{"compound": "phosphosilicate glass (PSG) with P:Si = 1:8 (Si32P4O74 model)", "system": "reaction P-O + HBr → P-Br + H-O of one molecule with one P-O bond, transition-state structure at a typical bond of length 1.55 Å, where the P under attack has 4 O neighbors and the departing O has 1 P and 1 Si, at 152° to the bond", "method": "r2SCAN+rVV10", "remark": "the glass is a bond-switching model", "q_Bader(attacked P) [e]": 3.18, "net atomic charge of the leaving O from Bader analysis [e]": -1.44, "net Bader charge on the reacting molecule's Br [e]": -0.35, "Bader charge of the transferred hydrogen [e]": 0.68}